Rb2AuAs (space group Cmcm); r²SCAN+rVV10; elastic constant (C44) 17.8 GPa; elastic constant (C55) 5.6 GPa; elastic constant (C66) 4.4 GPa
trigonal Mg2Ag3SbO6 (space group P3112); r2SCAN meta-GGA; elastic constant (C11) 194 GPa; elastic constant (C12) 59.8 GPa; elastic constant (C13) 62.1 GPa; elastic constant (C33) 396 GPa; elastic constant (C44) 12.0 GPa; elastic constant (C15) 0.2 GPa
monoclinic C4H6Cl4Cu4N4 (space group P21/c); r²SCAN+rVV10; elastic constant (C46) -1.8 GPa
orthorhombic Sn2InPt3Y3 (space group Amm2); r2SCAN meta-GGA; elastic constant (C11) 139 GPa; elastic constant (C12) 97.8 GPa; elastic constant (C13) 96.1 GPa; elastic constant (C22) 193 GPa; elastic constant (C23) 68.7 GPa; elastic constant (C33) 197 GPa
monoclinic NpFeSr2O6 (space group P21/c); r²SCAN+U; elastic constant (C46) 1.2 GPa
orthorhombic Sn6Au2Mn (space group Immm); r2SCAN meta-GGA; elastic constant (C11) 88.4 GPa; elastic constant (C12) 50.1 GPa; elastic constant (C13) 60.0 GPa; elastic constant (C22) 99.1 GPa; elastic constant (C23) 51.1 GPa; elastic constant (C33) 80.5 GPa
monoclinic MgP4O11 (space group P21/c); r2SCAN meta-GGA; elastic constant (C46) -8.1 GPa
clinopyroxene CoSrGe2O6; r²SCAN+U; elastic constant (C46) 0.4 GPa
monoclinic Cu4Bi5S10 (space group C2/m); r2SCAN meta-GGA; elastic constant (C44) 19.0 GPa; elastic constant (C55) 26.5 GPa; elastic constant (C66) 13.9 GPa; elastic constant (C15) -2.9 GPa; elastic constant (C25) -3.1 GPa; elastic constant (C35) -4.5 GPa
orthorhombic Zn6AgCu (space group Pmm2); r2SCAN meta-GGA; elastic constant (C11) 199 GPa; elastic constant (C12) 81.2 GPa; elastic constant (C13) 73.1 GPa; elastic constant (C22) 149 GPa; elastic constant (C23) 81.6 GPa; elastic constant (C33) 159 GPa
orthorhombic Rh5Ba2Ge4 (space group Fmmm); r2SCAN meta-GGA; elastic constant (C44) 43.4 GPa; elastic constant (C55) 73.0 GPa; elastic constant (C66) 42.5 GPa
monoclinic MgSeF6 (space group P21/c); r2SCAN meta-GGA; elastic constant (C44) 16.2 GPa; elastic constant (C55) 18.9 GPa; elastic constant (C66) 62.3 GPa; elastic constant (C15) -0.2 GPa; elastic constant (C25) -0.2 GPa; elastic constant (C35) 1.4 GPa
triclinic C6H12K2MnN8O16 (space group P-1); r²SCAN+U+rVV10; elastic constant (C45) -1.4 GPa; elastic constant (C46) -4.5 GPa; elastic constant (C56) -0.3 GPa
orthorhombic CaGe (space group Cmcm); r2SCAN meta-GGA; elastic constant (C44) 34.2 GPa; elastic constant (C55) 39.4 GPa; elastic constant (C66) 35.8 GPa
tetragonal Mo5VTi2 (space group I4/mmm); r2SCAN meta-GGA; elastic constant (C11) 330 GPa; elastic constant (C12) 158 GPa; elastic constant (C13) 163 GPa; elastic constant (C33) 328 GPa; elastic constant (C44) 23.8 GPa; elastic constant (C66) 25.7 GPa
triclinic C22H16Cd2N6O8 (space group P-1); r²SCAN+rVV10; elastic constant (C11) 35.4 GPa; elastic constant (C12) 10.9 GPa; elastic constant (C13) 30.6 GPa; elastic constant (C22) 21.0 GPa; elastic constant (C23) 12.1 GPa; elastic constant (C33) 79.5 GPa
Pd3AuSn2 (space group P-3m1); r2SCAN meta-GGA; elastic constant (C11) 183 GPa; elastic constant (C12) 142 GPa; elastic constant (C13) 105 GPa; elastic constant (C33) 180 GPa; elastic constant (C44) 18.0 GPa; elastic constant (C14) 8.9 GPa
Ba3Zn3Al (space group Cmcm); r2SCAN meta-GGA; elastic constant (C44) 6.6 GPa; elastic constant (C55) 21.4 GPa; elastic constant (C66) 10.3 GPa
LiPr2(CN2)2F3 (space group C2/c); r2SCAN meta-GGA; elastic constant (C11) 201 GPa; elastic constant (C12) 70.4 GPa; elastic constant (C13) 90.1 GPa; elastic constant (C22) 145 GPa; elastic constant (C23) 79.3 GPa; elastic constant (C33) 149 GPa
monoclinic PbGeS3 (space group P21/c); r²SCAN+rVV10; elastic constant (C44) 23.9 GPa; elastic constant (C55) 20.9 GPa; elastic constant (C66) 17.3 GPa; elastic constant (C15) -1.4 GPa; elastic constant (C25) -0.4 GPa; elastic constant (C35) -7.9 GPa
tetragonal Ga4Zn3MgY2 (space group P-4m2); r2SCAN meta-GGA; elastic constant (C11) 133 GPa; elastic constant (C12) 49.1 GPa; elastic constant (C13) 51.7 GPa; elastic constant (C33) 145 GPa; elastic constant (C44) 53.3 GPa; elastic constant (C66) 53.7 GPa
monoclinic Ca2B2O5 (space group P21/c); r2SCAN meta-GGA; elastic constant (C46) 10.6 GPa
triclinic AuCu3F8 (space group P-1); r2SCAN meta-GGA; elastic constant (C44) 15.6 GPa; elastic constant (C55) 14.4 GPa; elastic constant (C66) 27.3 GPa; elastic constant (C14) 6.9 GPa; elastic constant (C15) -1.8 GPa; elastic constant (C16) -4.2 GPa
monoclinic C8H4ClN2OTl (space group P21/c); r²SCAN+rVV10; elastic constant (C11) 18.5 GPa; elastic constant (C12) 7.2 GPa; elastic constant (C13) 8.0 GPa; elastic constant (C22) 29.3 GPa; elastic constant (C23) 13.7 GPa; elastic constant (C33) 26.6 GPa